| crystal | symmetry | system | method | remark | result | measured |
|---|---|---|---|---|---|---|
| 15R-ZnS | - | - | HSEsol | - | calculated smallest direct gap 3.264 eV | ZnS (zincblende, F-43m): band gap 3.7 eV (300 K) |
| 2H-CuInO2 | - | - | MACE-MPA-0 (machine-learned potential) | - | shear modulus (Hill average) 32.05 GPa; Young's modulus (Hill average) 87.57 GPa; elastic constant C11 146.4 GPa; elastic constant C12 64.35 GPa; elastic constant C13 83.59 GPa; elastic constant C33 278.1 GPa | - |
| Nb2WMo2 | R-3m | -2% biaxial strain in the (0001) plane | GGA-PBEsol | - | volume 16 Å³/atom | - |
| Lu2GaAlO6 | R3 | - | SevenNet-l3i5 (machine-learned potential) | without LO-TO splitting | highest zone-center phonon frequency 645 cm-1 | - |
| TlF | Fm-3m | - | PET-OMAD-S (machine-learned potential) | without LO-TO splitting | highest zone-center phonon frequency 61 cm-1 | - |
| ordered In0.25Al0.75As0.25Sb0.75 | Cm | - | GGA-PBEsol | - | hole mass (harmonic mean over directions) 0.130 m_e | - |
| ordered In0.5Ga1.5O3 | Cm | -1% uniaxial strain along [100] | GFN1-xTB (tight binding) | - | volume 12 Å³/atom | - |
| Sc2GaAlN4 | Pmm2 | - | PET-MAD-S 1.6 (machine-learned potential) | - | formation energy -1.5 eV/atom | - |
| ordered Sn0.125Ge0.125Si0.75 | P-42m | at 2 GPa | r²SCAN | - | lowest optical phonon at the zone centre (negative if imaginary) 84.78 cm⁻¹ | - |
| Ti4CdAlC2 | P-6m2 | - | r²SCAN | doubtful: it includes the strain energy of another functional's geometry | formation energy -0.7 eV/atom | - |
| InAlO3 | R3m | +1.6% uniaxial strain along [0001] | HSE06@PBE | - | calculated band gap 3.6 eV | - |
| Ti3Al3C5 | P63/mmc | +1% biaxial strain in the (0001) plane | GGA-PBEsol | - | density of states within about 0.4 eV of the Fermi level 0.139 states/eV per atom; energy relative to the unstrained cell 3.006 meV/atom; mean in-plane stress, positive in tension 4.996 GPa | - |
| Ag2SiTeO6 | R3 | +1.2% biaxial strain in the (0001) plane | DFT-LDA | doubtful: the gap is so narrow that the bands may be inverted | hole mass (harmonic mean over directions) 1.580 m_e | - |
| WMoIrO9 | P4mm | at 3 GPa | DFT-LDA | doubtful: the average over energy may be far from the value at the Fermi level itself, and can even change the other way | density of states within about 0.4 eV of the Fermi level 0.295 states/eV per atom | - |
| AgInOTe | P3m1 | on the lattice of AgInOSe | PBE+D3(BJ) | doubtful | mean Fermi velocity 4.704 10⁵ m/s | - |
| ordered Hg0.25Mg0.75S0.5Se0.5 | P3m1 | - | GGA-PBEsol | without LO-TO splitting | highest zone-center phonon frequency 358 cm-1 | - |